Simulation summary

crystal, case, functional, remark, ¹⁷O C_Q [MHz]
"InGaZnO₄ (amorphous, low density, 5.53 g/cm³)", "O atom (bonded to 1 In and 2 Zn; 2.43 Å from the defect) at interstitial H (charge -1; as a hydroxyl; nearest metals Zn at 2.5 Å, Zn at 2.5 Å, Zn at 2.7 Å, Zn at 3.2 Å and Zn at 3.6 Å)", HSE06 on r²SCAN geometries, "such values missed their lab check; a learned potential made the glass; it may ionize in a larger cell; metals trap two of the electrons, and in HSE06 such forms are almost never as stable as charge +1; includes a lasting rearrangement of the glass", 5.20